We ran transition-state theory on optB88-vdW//r²SCAN+rVV10 (no better than guessing on published processes) on the initial uptake of tris(dimethylamino)silane after the inhibitor (dimethylamino)trimethylsilane (100 Pa; a full layer wherever it stays) on pristine W(110) compared with an amorphous Si3N4 surface carrying 4.3 NH2 and 4.3 NH groups per nm² (precursor partial pressure 10 Pa) (remark: r2SCAN+rVV10 missed its lab check on sticking probabilities; first steps on ideal surfaces, not a film's selectivity; one patch of a glass that a learned potential made; the limits are for a further step that takes 1 s or no time; the reference surface relaxed to a lower form; the slab has a lower form; this approach missed its lab check on selectivity; uptake on W(110) may be too high) and found that its lower bound on log10 of the ratio of uptake rates, W(110) to Si3N4, at 150 °C is -19.2, its lower bound on log10 of the ratio of uptake rates, W(110) to Si3N4, at 250 °C is -18.3, its lower bound on log10 of the ratio of uptake rates, W(110) to Si3N4, at 350 °C is -17.7, its maximum log10 ratio of uptake rates, W(110) over Si3N4, at 150 °C (upper bound) is -9.8, its maximum log10 ratio of uptake rates, W(110) over Si3N4, at 250 °C (upper bound) is -8.2 and its maximum log10 ratio of uptake rates, W(110) over Si3N4, at 350 °C (upper bound) is -7.1.